Compound, Space group, System, Functional, Remark, Result
Ni2AuIn, P4/mmm, "Ag substituting for Au, 1 in 8", DFT-LDA, "doubtful: the average over energy may be far from the value at the Fermi level itself, and can even change the other way", density of states within about 0.4 eV of the Fermi level 0.602 states/eV per atom
cation-ordered orthorhombic zinc titanium nitride, -, "Ti-site In (In_Ti), site fraction 1/8", vdW-DF-cx, "doubtful: the moment doesn't fit the electron count, so bands are partly filled on this k-mesh", computed widest gap near the Fermi level 2.514 eV; computed gap between filled and empty levels 0.000 eV
K6O2Se, P-31m, -, DFT (r2SCAN), -, mean electron mass 0.39 electron masses
trigonal selenium, -, "substitutional Cu (Cu_Se), dopant: Cu, 11.1%", DFT (r2SCAN), -, computed gap between filled and empty levels 0.000 eV
Pb4CdS3Se2, I4mm, "(100) surface, 6.3 Å thick film", DFT (r2SCAN), -, surface energy 0.54 J/m²
SrZnO2 (strontium zinc oxide), Pnma, "(100) surface, 11.6 Å thick film", hybrid DFT (HSE06), -, mean distance to the nearest neighbour 2.038 Å; distance between the film's outermost nuclei 12.49 Å; shortest distance between two atoms 1.817 Å
BaIrNiZn, R3m, "Mg substituting for Zn, 1 in 8", PET-OMAD-S (machine-learned potential), -, substitution energy 0.59 eV
Ti6GaC, R-3, "(11-20) surface, 3.9 Å thick film", hybrid DFT (HSE06), -, density of states within about 0.2 eV of the Fermi level 0.691 states/eV per atom
MoO2Cl2 (molybdenum dichloride dioxide), -, "O-site H (H_O) (site 2 of 2) in a sheet, site fraction 1/8", hybrid DFT (HSE06), -, lattice constant a 3.843 Å; lattice constant b 8.023 Å; height between the outermost atoms 4.479 Å; mean distance from the doped site to its nearest neighbour 1.788 Å; change in area per atom -0.457 %
CdZn3Sn2O8, R-3m, "neutral Zn-on-Sn antisite, 28-atom cell, from the pure elements", vdW-DF-cx, doubtful: it includes the strain energy of another functional's geometry, defect formation energy 2.95 eV
HfCoAl, P31m, -, DFT (r2SCAN), -, lattice constant a 6.883 Å; lattice constant c 3.324 Å
FeCoSi, P-62m, -, DFT (r2SCAN), -, energy of formation -0.29 eV per atom
YNi2Cu, R-3m, -, SOGGA, doubtful: it includes the strain energy of another functional's geometry, energy of formation -0.22 eV per atom
CsAlC2O6, R-3, "neutral interstitial Ar atom (Ar_i), calculated in a cell of 40 atoms", revPBE0, -, computed widest gap near the Fermi level 7.339 eV; computed gap between filled and empty levels 7.339 eV
IrB2, Pmmn, "(100) surface, 6.3 Å film", DFT (PBEsol), -, surface energy 2.11 J/m²
LiHfRhPb, F-43m, -, LAK, -, onset of strong absorption (10 per μm) 1.621 eV; reflectance at 589 nm 49.42 %; refractive index at 589 nm 5.446; extinction coefficient at 589 nm 1.232; refractive index at 193 nm 0.908; extinction coefficient at 193 nm 2.394